Computed values

r²SCAN run on silica (space group No. 92), α-cristobalite structure, shear system (001)[010], remaining stresses zero finished: min. Si-O distance at max. stress (neighbors defined at zero strain) = 1.6 Å, longest Si-O distance at maximum stress among pairs that are neighbours in the undeformed lattice = 1.63 Å